Simulation summary

Sn4IrRhEu2 [No. 38]
functional: r²SCAN
Rh magnetic moment: -0.05 μB
Ir magnetic moment: -0.07 μB

GdLuP2O8 [No. 119]
functional: r²SCAN
minimum P–O interatomic distance: 1.54 Å
minimum Lu–O interatomic distance: 2.30 Å
minimum Gd–O interatomic distance: 2.32 Å

Na4CrO4 [P-1]
functional: r²SCAN+U
C11: 107 GPa
C12: 36.8 GPa
C13: 42.4 GPa
C22: 107 GPa
C23: 37.7 GPa
C33: 97.5 GPa

Al4GeS4 [No. 205]
functional: r²SCAN
calculated minimum direct band gap: 3.24 eV